DFT results

DFT (r2SCAN) gives monoclinic PaMnRbN3 [P2_1/m] a valence-band separation Ev1 − Ev2 within the VBM spin channel of 0.06 eV.